Pd₅Au₂In [I4/mmm, tetragonal]
functional: DFT-r2SCAN
modulus of elasticity in shear: 45.1 GPa
modulus of elasticity: 124 GPa
Poisson's ratio σ: 0.38
density ρ: 13.5 g/cm3
modulus of hydrostatic compression: 166 GPa
universal anisotropic index: 1.2